DFT results

PBEsol gives ordered Zn0.875Cd0.125S0.5Se0.375Te0.125 (space group Pm, no. 6) an electron effective mass m* of 0.11 m0.
PBE0@PBE gives a (11-20)-oriented surface of ordered In0.5Al0.5N (space group P3m1, no. 156) (8.2 Å film) an ionization potential of 6.45 eV.